Computed values

[PBE+D3(BJ)] SnPI [P3m1, No. 156] (remark: doubtful: the cell is unstable against strain in DFT): elastic stiffness c11 = 74.45 GPa, elastic stiffness c12 = 36.34 GPa, elastic stiffness c13 = 14.77 GPa, elastic stiffness c33 = 24.44 GPa, elastic stiffness c44 = -11.29 GPa